Simulation summary

Compound  System  Method  Remark  Result
fluorinated m-HfO₂(1̄11) at a coverage of 18.3 F atoms nm⁻²  surface F atom (bonded to 3 Hf; 3.6 Å below the adsorbate-free surface's top heavy atom; one of 2 alike) beside intact adsorbed InMe3, adsorbed at an areal density of 0.76/nm²  r2SCAN ΔSCF on r2SCAN+rVV10 geometries  its lab check passed, but had no case like this; the surface is metastable, as it has a lower form; partly dissociated, with a bond stretched by over 18%; at best metastable, as a reacted form is lower; a bond of the surface opens  core-level F 1s binding energy (from the vacuum level of the adsorbate-free surface, calibrated to one measured line) 692.82 eV
ZrO₂(1̄11) (monoclinic, clean surface)  F atom (bonded to C, and to Zr of the surface) of intact adsorbed CF4, adsorbed at an areal density of 0.75/nm²  r2SCAN ΔSCF on r2SCAN+rVV10 geometries  its lab check passed, but had no case like this  core-level F 1s binding energy (from the vacuum level of the adsorbate-free surface, calibrated to one measured line) 694.79 eV
fluorinated anatase TiO2(101), with 5.2 terminal F and 5.2 bridging F per nm²  surface F atom (bonded to Ti, and to Hf of the adsorbate; level with the adsorbate-free surface's top heavy atom) beside intact adsorbed HfCl4, coverage 0.86 per nm²  HSE06 ΔSCF on r2SCAN+rVV10 geometries  its lab check passed, but had no case like this  core-level F 1s binding energy (from the vacuum level of the adsorbate-free surface, calibrated to one measured line) 691.54 eV
amorphous SiO₂ with a surface fluorine density of 4.1 nm⁻²  surface F atom (bonded to Si, and to Hf of the adsorbate; 0.1 Å above the adsorbate-free surface's top heavy atom) beside intact adsorbed Hf(MeCp)2Me(OMe), adsorbed at an areal density of 0.69/nm²  HSE06 ΔSCF on r2SCAN+rVV10 geometries  its lab check passed, but had no case like this; one small patch, and a learned potential made the glass; the surface is metastable, as it has a lower form; partly dissociated, with a bond stretched by over 18%  core-level F 1s binding energy (from the vacuum level of the adsorbate-free surface, calibrated to one measured line) 691.44 eV
AlN(0001) slab with three F adatoms per four first-layer Al atoms  surface F atom (bonded to Al; accepting an H bond from Br; 0.1 Å below the adsorbate-free surface's top heavy atom) beside intact adsorbed HBr, adsorbed at an areal density of 1.00/nm²  r2SCAN ΔSCF on r2SCAN+rVV10 geometries  its lab check passed, but had no case like this; the slab has an unscreened polarization field; the slab's own field lowers the top's lines by roughly 0.55 eV against the substrate's; at best metastable, as a reacted form is lower; a bond of the surface opens  core-level F 1s binding energy (from the vacuum level of the adsorbate-free surface, calibrated to one measured line) 691.38 eV
OH/NH-terminated β-Si₃N₄(0001) with 6.0 OH nm⁻² and 6.0 NH nm⁻²  F atom (bonded to W; one of 5 alike) of intact adsorbed WF6, adsorbed at an areal density of 0.67/nm²  HSE06 ΔSCF on r2SCAN+rVV10 geometries  its lab check passed, but had no case like this; the surface is metastable, as it has a lower form; a bond of the surface opens; less sure, as electrons probably drifted into a level that the hole pulls down  core-level F 1s binding energy (from the vacuum level of the adsorbate-free surface, calibrated to one measured line) 690.80 eV
wurtzite ZnO(101̄0) bearing 11.9 F per nm² after fluorination  F atom (bonded to 3 Zn of the surface) of reacted HF (split into F (on Zn) and H (on O)), adsorbed at an areal density of 0.75/nm²  PBEsol ΔSCF on r2SCAN+rVV10 geometries  its lab check passed, but had no case like this; the surface is metastable, as it has a lower form; other products may be lower  core-level F 1s binding energy (from the vacuum level of the adsorbate-free surface, calibrated to one measured line) 691.33 eV
bare, unpassivated (100) TiN  F atom (in F5W; bonded to W, and to Ti of the surface; one of 4 alike) of the adsorbed product of the step WF6 → WF5* + F*, adsorbed at an areal density of 0.86/nm²  PBEsol ΔSCF on r2SCAN+rVV10 geometries  its lab check passed, but had no case like this; the program warned about the relaxation's electronic state; the product may have lower forms  core-level F 1s binding energy (from the Fermi level, calibrated to one measured line) 685.13 eV
hydroxylated α-Al₂O₃(0001) termination with 15.3 μ-OH/nm²  F atom (in a molecule with no bond to the surface; bonded to H; accepting 2 H bonds from O, donating an H bond to O) of intact adsorbed HF, adsorbed at an areal density of 0.73/nm²  HSE06 ΔSCF on r2SCAN+rVV10 geometries  its lab check passed, but had no case like this  core-level F 1s binding energy (from the vacuum level of the adsorbate-free surface, calibrated to one measured line) 689.67 eV
HfO₂/SiO₂/Si(001) stack (model 2)  added F atom (bonded to 1 Si at 1.60 Å; 0.7 Å into the amorphous SiO2 from the Si/SiO2 interface at the channel's upper face) at a Si dangling bond (backed by two Si and one O) with added F (charge 0; 0.1 Å into the amorphous SiO2 from the Si/SiO2 interface at the channel's upper face) in a stack  HSE06 ΔSCF  atoms' shifts narrowly missed their lab check; one small model of the interface  core-level F 1s binding energy (from the valence band maximum of Si, calibrated to one measured line) 685.46 eV
GaN(0001) slab with a mixed top termination of 75% Ga–OH and 25% Ga–H₂O  F atom (in C5HF6O2, which has no bond to the surface; bonded to C; one of 6 alike) of reacted hexafluoroacetylacetone (enol) (split into C5HF6O2 (with no bond to the surface) and H (on O)), adsorbed at an areal density of 0.95/nm²  PBEsol ΔSCF on r2SCAN+rVV10 geometries  its lab check passed, but had no case like this; the slab has an unscreened polarization field; the surface is metastable, as it has a lower form; the slab's own field lowers the top's lines by roughly 0.2 eV against the substrate's; other products may be lower  core-level F 1s binding energy (from the vacuum level of the adsorbate-free surface, calibrated to one measured line) 692.84 eV
SiO₂/4H-SiC (polar faces)  added F atom (bonded to 1 Si at 1.60 Å; 1.1 Å into the amorphous SiO2 from the interface at the Si face (0001) of 4H-SiC) at an O vacancy with added F (charge 0; spin moment 1 μB; 1.0 Å into the amorphous SiO2 from the interface at the Si face (0001) of 4H-SiC) in a stack  r2SCAN ΔSCF on HSE06 geometries  atoms' shifts narrowly missed their lab check; one small model of the interface; the mean of any spin-split line  core-level F 1s binding energy (from the valence band maximum of 4H-SiC, calibrated to one measured line) 685.94 eV
OH/H-terminated Si₀.₅Ge₀.₅(100) (OH on Si and H on Ge of each dimer, alternating sides along the row)  F atom (in C4F6; bonded to C; F-C 1.39 Å; one of 3 alike) of reacted hexafluorobutadiene (inserted into a surface Ge-Si bond), adsorbed at an areal density of 0.82/nm²  r2SCAN ΔSCF on r2SCAN+rVV10 geometries  its lab check passed, but had no case like this; one random arrangement of the alloy; other products may be lower  core-level F 1s binding energy (from the vacuum level of the adsorbate-free surface, calibrated to one measured line) 691.26 eV
Si(100)-(2×1), with one F on each dimer atom  surface F atom (bonded to Si of the adsorbate; 0.2 Å below the adsorbate-free surface's top heavy atom) beside reacted SiH3(NMe2) (split into C2H8FNSi (with F from the slab, with no bond to the surface) and H (on Si)), coverage 0.85 per nm²  PBEsol ΔSCF on r2SCAN+rVV10 geometries  its lab check passed, but had no case like this; other products may be lower  core-level F 1s binding energy (from the vacuum level of the adsorbate-free surface, calibrated to one measured line) 691.46 eV
Al₂O₃ film on the Al₀.₂₅Ga₀.₇₅N(0001) substrate  added F atom (bonded to 1 Al at 1.91 Å; 1.4 Å into the Al0.25Ga0.75N from the interface at the Ga face (0001) of Al0.25Ga0.75N) at an N vacancy with added F (charge +2; 1.4 Å into the Al0.25Ga0.75N from the interface at the Ga face (0001) of Al0.25Ga0.75N) in a stack  PBEsol ΔSCF on HSE06 geometries  atoms' shifts narrowly missed their lab check; one small model of the interface; the glass has partly ordered  core-level F 1s binding energy (from the valence band maximum of Al0.25Ga0.75N, calibrated to one measured line) 686.04 eV
HfO₂ on In₂O₃ (both amorphous)  added F atom (bonded to 3 In at 2.30 to 2.35 Å; 3.3 Å into the amorphous In2O3 from the interface) at an O vacancy with added 2 F (charge 0; 5.5 Å into the amorphous In2O3 from the interface) in a stack  r2SCAN ΔSCF on HSE06 geometries  atoms' shifts narrowly missed their lab check; one small model of the interface; includes a wider rearrangement of the stack  core-level F 1s binding energy (from the valence band maximum of amorphous In2O3, calibrated to one measured line) 682.10 eV